Simulation summary

According to WC, Si-site Sb (next to 1 Ge and 3 Si) in ordered Si₀.₅Ge₀.₂₅Sn₀.₂₅ (space group P2/m) (1/16 substitution) (remark: doubtful: it includes the strain energy of another functional's geometry) has an energy of substitution of 0.3 eV.

According to rev-vdW-DF2, In-site Sn in In₂Sr₆NF (space group Fm3̄m) (1/8 substitution) (remark: doubtful: it includes the strain energy of another functional's geometry) has an energy of substitution of -0.9 eV.

At the r²SCAN+D3(BJ) level, Te-site Br (site 3 of 3) in zirconium tritelluride (space group P2₁/m) (1/24 substitution) shows an energy of substitution of -1.0 eV.

At the PBEsol level, Li substituting for Zn (next to 6 La and 3 Mg) in MgLaZn (space group P31m) (1 in 9) shows an energy of substitution of 0.9 eV.